{"formula": "Ba2SrPbTi4O12", "sg": "Cm", "xc": "HSE", "remark": "doubtful: it includes the strain energy of another functional's geometry", "energy of mixing from BaSrTi2O6 and BaPbTi2O6 in the Cm structure [meV/atom]": 0.845}
{"formula": "CaCuPt₄", "sg": "Cmmm", "xc": "PET-OMAD-S (machine-learned potential)", "bulk modulus [GPa]": 162}
{"formula": "Cs2PbCdBr5Cl", "sg": "Pmmm", "xc": "SevenNet-0 (machine-learned potential)", "remark": "doubtful: the cell and its end members may not have kept one structure", "energy of mixing from Cs2PbCdBr6 and Cs2PbCdCl6 in the P4/mmm structure [meV/atom]": 10.37}
{"formula": "CuPt-ordered In₀.₅Ga₀.₅Sb", "case": "(112̄0) slab, 4.5 Å slab", "xc": "DFT-LDA", "theoretical smallest direct gap [eV]": 1.296, "observed": "bulk In0.5Ga0.5Sb (alloy, F-43m): band gap = 0.43 eV"}